At the PBEsol ΔSCF on r2SCAN+rVV10 geometries level, a Zr atom (in ClZr; bonded to Cl, and to 3 O of the surface) of the adsorbed product of the step O-H* + (O)2ZrCl2* → (O)3ZrCl* + HCl (earlier: ZrCl4 binds at O-H and loses Cl as HCl, then the grafted group loses Cl as HCl to another O-H) on hydroxylated (0001) surface of α-Al₂O₃ with a bridging OH density of 15.3 nm⁻² (coverage 0.73 per nm²) (remark: not checked against measurements; the product may have lower forms; less sure for a transition metal in a compound) shows a Zr 3d5/2 BE shift from Zr with 4 bonded Cl neighbors in ZrCl₄ vapor of -3.82 eV.
At the r2SCAN ΔSCF on r2SCAN+rVV10 geometries level, a surface Zr atom (bonded to 6 O, and to O of the adsorbate; 1.7 Å below the adsorbate-free surface's top heavy atom) beside intact adsorbed BuOH on hydroxyl-covered monoclinic ZrO₂(-111) with a bridging OH density of 4.5 × 10¹⁴ cm⁻² (coverage 0.75 per nm²) (remark: its lab check passed, but had no case like this; a bond of the surface opens; less sure for a transition metal in a compound) shows a binding energy offset of the zirconium 3d5/2 photoemission peak from the substrate's own peak of 0.04 eV, a Zr 3d5/2 core-level shift excluding final-state screening, relative to the same line of the substrate of -0.03 eV and a Zr 3d5/2 final-state shift vs. the substrate line of 0.07 eV.